Computed values

crystal  symmetry  case  method  result
calcium tungsten oxide CaWO4  I4_1/a  -  evGW0@r2SCAN  theoretical bandgap energy 6.63 eV
intermetallic TaW5  C2/m  -  HSE12s  DOS near E_F (about ±0.2 eV) 0.268 states/eV per atom
intermetallic Mg2AgAu3Hg10  Cm  -  DFT-PBEsol  E_f -0.08 eV atom⁻¹
intermetallic Ti4PtGa  I422  under biaxial strain of +0.8% in the (110) plane  DFT-PBEsol  volume 16.3 Å3/atom
intermetallic NbMnGa  P6_3/mmc  -  DFT-PBEsol  Poisson's ratio (Voigt–Reuss–Hill average) 0.303; longitudinal wave velocity of the polycrystalline aggregate 5.422 km s⁻¹; transverse elastic wave velocity in the polycrystal 2.885 km s⁻¹; Debye temperature (elastic) 394.4 K
intermetallic TiTa2Cu  P4mm  -  DFT-PBEsol  volume 15.8 Å3/atom
Al2Se5  C2/m  at 3 GPa  M05-2X  theoretical bandgap energy 4.12 eV
BiTeF  P63mc  -  DFT (LDA)  m_e* 0.25 mₑ